DFT results

DFT-PBEsol gives HfCu6Ga2Al2Ge2 (Immm) a total magnetic moment per atom of 0.0 μB/atom. DFT (r2SCAN) predicts that SnSiS4 (I-4) has a total magnetic moment per atom of 0.0 μB/atom. r²SCAN+rVV10 gives Co4Ge3Sb6Se3 (R-3) a shear modulus G of 56 GPa and a Young's modulus of 140 GPa. DFT (r2SCAN) gives Rh2Hf3O9 (C2/c) a shear modulus G of 86 GPa and a Young's modulus of 225 GPa.